First-principles data

We ran r²SCAN+rVV10 on the band of the bend of SiH bonded to three Si (mixed with the Si-N stretch of NH2 bonded to Si; 7 modes per cell) at the reacting site after the step N-H* + HfCl4 → N-HfCl3* + HCl on Si(100)-(2×1) surface made up of H–Si–Si–NH₂ dimers with all NH₂ groups on one side of the row (lateral cell size 1.2 nm²) (remark: the product may have lower forms; less sure, as it couples to atoms that were held) and found that its intensity-weighted mean harmonic frequency is 621 1/cm and its harmonic band position after H → D exchange is 466 1/cm.
We ran PBEsol at r²SCAN's lattice on the vacancy–H complex (Va(In)–Hᵢ) in c-indium sesquioxide (charge -2, C1 symmetry, local vibrational mode: the highest of 3, mainly a stretch of O-H) (remark: rough, as the stretch pulls hard on its neighbours) and found that its ν_harm is 2949 1/cm.
When interstitial H next to interstitial O in β-Ga2O3 (C2/m) (charge -1, C1 but nearly Cs symmetry, local vibrational mode: the highest of 5, mainly a stretch of O-H) is calculated with RPBE at r²SCAN's lattice (remark: rough, as the stretch pulls hard on its neighbours), the ν_harm is 2904 1/cm.
When the vacancy–H complex (Va(Se)–Hᵢ) in zinc blende ZnSe (charge +1, C2v symmetry, local vibrational mode: the highest of 3, an asymmetric Zn-H-Zn stretch) is calculated with PBEsol at r²SCAN's lattice (remark: rough, as the stretch pulls hard on its neighbours), the harmonic vibrational frequency (64-site supercell, single k-point) is 1146 1/cm.